Calculated properties

orthorhombic Cu₁₂Sn₂SiGe in Fmm2, -3% (010) biaxial strain, out-of-plane dimension fixed
functional: DFT-PBE
density of electronic states g(E) within roughly 0.4 eV on either side of the Fermi level: 0.246 states/eV per atom
average in-plane stress (tensile positive): -9.634 GPa

CsCl-type MgSc
functional: PBEsol+U
atomic volume: 23 Å3/atom

tetragonal Bi₃InN₄ (bismuth indium nitride) in I4/mmm, at the lattice parameters of Y₃InN₄
functional: HSE03
theoretical bandgap: 0.0 eV

rhombohedral ordered In₀.₅Al₁.₅O₃ in R3, (101̄0)-plane biaxial strain: -0.75%
functional: DFT-PBEsol
remark: doubtful
reciprocal of the direction-averaged inverse hole effective mass: 1.958 m0